Simulation summary

According to r2SCAN+rVV10, a cubic TiN(100)/hexagonal Si$_3$N$_4$(10$\bar{1}$0) stack has a shortest distance across the interface of 1.76 Å and an interfacial dipole energy of -2.77 eV.